formula & symmetry & system & functional & result & experimental value \\
\hline
PtSi$_3$ & R$\bar{3}$m, rhombohedral & - & r2SCAN & density 6.46 g/cm³; energy above competing phases 53 meV/atom; cohesive energy 5.21 eV/atom; states at Fermi level 0.24 per eV per atom & - \\
Sc$_2$ZrTe$_5$ & C2/m, monoclinic & no spin & r2SCAN+rVV10 & density 5.54 g/cm³; cohesive energy 4.63 eV/atom; states at Fermi level 0.031 per eV per atom & - \\
Ga$_6$B & P$\bar{1}$, triclinic & - & r2SCAN & density 5.81 g/cm³; energy above competing phases 98 meV/atom; cohesive energy 3.22 eV/atom; states at Fermi level 0.18 per eV per atom & - \\
spinel MgTi2S4 & Fd-3m & - & r2SCAN & density 2.97 g/cm³; energy above competing phases 66 meV/atom; cohesive energy 4.86 eV/atom; states at Fermi level 0.59 per eV per atom & - \\
CuGa$_3$O$_6$ & P2$_1$/m, monoclinic & - & r2SCAN & density 5.85 g/cm³; energy above competing phases 57 meV/atom; cohesive energy 4.61 eV/atom; states at Fermi level 0.10 per eV per atom & - \\
TiIBr & P3m1, trigonal & - & r2SCAN+D4 & density 4.65 g/cm³; energy above competing phases 19 meV/atom & - \\
Ni$_2$Pd$_3$Cu$_3$ & P4mm, tetragonal & - & r2SCAN & density 10.33 g/cm³; energy above competing phases 49 meV/atom; cohesive energy 4.20 eV/atom; states at Fermi level 0.54 per eV per atom & - \\
CaSbF & Pmmn, orthorhombic & no spin & r2SCAN & density 4.48 g/cm³; cohesive energy 4.23 eV/atom; states at Fermi level 0.153 per eV per atom & - \\
ytterbium dibromide & P$\bar{3}$m1, trigonal & - & r2SCAN+rVV10 & density 5.87 g/cm³; cohesive energy 3.92 eV/atom & - \\
vanadium dioxide fluoride & Cc, monoclinic & - & r2SCAN & density 3.71 g/cm³; energy above competing phases 40 meV/atom; cohesive energy 5.41 eV/atom & - \\
NiSnTe3 & Pnma & - & r2SCAN+rVV10 & density 7.07 g/cm³; energy above competing phases 115 meV/atom; cohesive energy 3.32 eV/atom; states at Fermi level 0.43 per eV per atom & - \\
Na$_4$Cu$_5$O$_{10}$ & C2/m, monoclinic & - & r2SCAN & density 4.16 g/cm³; energy above competing phases 46 meV/atom; cohesive energy 3.76 eV/atom; states at Fermi level 0.37 per eV per atom & - \\
Sr2ZnI6 & P-1 & - & r2SCAN & density 4.29 g/cm³; energy above competing phases 50 meV/atom; cohesive energy 2.89 eV/atom & - \\
elemental sulfur & P3$_2$21, trigonal & - & r2SCAN+D4 & density 2.19 g/cm³; energy above competing phases 25 meV/atom & S (octahedral (orthorhombic), Fddd): density 2.07 g/cm³ (273 K) \\
CoTe & F-43m & - & r2SCAN & density 5.90 g/cm³; cohesive energy 3.49 eV/atom & CoTe (B8, P63/mmc): density 8.77 g/cm³ \\
PtIn$_2$Se$_5$ & C2/m, monoclinic & - & r2SCAN+rVV10 & density 6.77 g/cm³; energy above competing phases 39 meV/atom; cohesive energy 3.66 eV/atom; states at Fermi level 0.10 per eV per atom & - \\